First-principles data

compound; space group; system; theory; remark; result
ordered In0.5Al0.5P; P-4m2; +1.6% biaxial (001) strain at constant perpendicular cell length; LDA; -; lowest optical phonon frequency at Γ (imaginary shown as negative) 103.5 cm⁻¹
NiPdCo; P3m1; -; PBE; -; "Drude plasma frequency for light polarized along c 5.400 eV; product of resistivity and electron mean free path, averaged over directions 6.154 10⁻¹⁶ Ω m²; in-plane ρλ product 5.241 10⁻¹⁶ Ω m²; ρλ along the c-axis 9.448 10⁻¹⁶ Ω m²"
Sb2AlAs3; I-4m2; -; LAK; -; DOS within ~0.2 eV of E_F 0.331 states/eV per atom
SnRbCsI6; F-43m; -; optB88-vdW; without LO-TO splitting; highest optical phonon frequency at Γ 153 cm⁻¹